{"compound": "orthorhombic AgAlO₂", "system": "cobalt incorporated on the aluminum sublattice, 1/8 substitution", "method": "optB86b-vdW+U", "net spin magnetic moment per cell [Bohr magnetons]": 4, "largest single-site spin moment (m_max) [Bohr magnetons]": 3.006}